Computed values

ordered Cd$_{0.5}$Zn$_{0.5}$Te (P3m1) by DFT (PBE) => lattice constant a 4.496 Å, lattice constant c 7.435 Å, density 5.524 g/cm³, mean distance to the nearest neighbour 2.722 Å, shortest distance between two atoms 2.676 Å